Computed values

| Formula | Space group | System | Theory | Remark | Result |
|---|---|---|---|---|---|
| YNi3Au2 | P6/mmm | - | MACE-MPA-0 (machine-learned potential) | - | formation energy -0.34 eV atom⁻¹ |
| Zr2As | I4/mmm | at 8 GPa | SevenNet-l3i5 (machine-learned potential) | - | lowest ω_opt(Γ) (< 0 if imaginary) 102.8 1/cm |
| LiRh2In | Fm-3m | - | PET-OMat-S (machine-learned potential) | - | volume per atom 15.2 Å3/atom |
| InGa3BP5 | R3m | - | MACE-MPA-0 (machine-learned potential) | - | Hill shear modulus 36.03 GPa; aggregate Young's modulus Y (VRH) 93.37 GPa; C11 120.9 GPa; C12 52.05 GPa; C13 45.06 GPa; C33 163.8 GPa |
| CsRbLi2Zn2O4 | C222 | +2% uniaxial strain along [001] | r2SCAN+D3(BJ)-ATM | - | energy difference ΔE with respect to the unstrained lattice 2.111 meV atom⁻¹; longitudinal stress in uniaxial tension (+) or compression (−) 2.344 GPa |
| TiGeAs | I4mm | - | PET-OMat-S (machine-learned potential) | - | volume per atom 16.5 Å3/atom |
| ZrAgGa | I4mm | - | PBEsol | - | C13 94.74 GPa; C33 160.4 GPa; C44 72.04 GPa; free-carrier plasma energy averaged over all directions 4.313 eV; ω_p (basal plane) 4.604 eV; ħω_p,c 3.662 eV |
| Pt3Ga | Pm-3m | on the lattice of Pt3Sn | LDA | - | D(E) averaged from about 0.2 eV below to about 0.2 eV above E_F 0.750 states/eV per atom; average v_F 3.186 10⁵ m/s |
| TiFeNiAl | F-43m | +3% biaxial strain in the (001) plane | HSE06 | doubtful | theoretical bandgap energy 0.00 eV |
| InSbSSe2 | P3m1 | - | HSE06+D3(BJ) | - | formation energy -0.49 eV atom⁻¹ |
| K2Bi2O2SSe | P4mm | - | rev-vdW-DF2 | - | orientationally averaged effective hole mass (harmonic average) 1.030 m₀ |
| Ta3NbV4Al4 | Pmm2 | - | BEEF-vdW | - | D(E) averaged from about 0.4 eV below to about 0.4 eV above E_F 0.872 states/eV per atom; ΔE_mix vs. Imma TaVAl and Imma NbVAl 0.761 meV atom⁻¹ |